First-principles data

Formula; Symmetry; System; Method; Result
Cr2GaC MAX phase; P6_3/mmc; lead incorporated on the gallium sublattice, doped with 12.5% lead; PBEsol; "D(E) averaged from about 0.4 eV below to about 0.4 eV above E_F 0.909 states/eV per atom; electron spin polarization in an energy window around E_F 0.34 %; maximum local spin moment 0.582 Bohr magnetons"
MgTaIr2; P4/mmm; -; r2SCAN; D(E) averaged from about 0.4 eV below to about 0.4 eV above E_F 0.525 states/eV per atom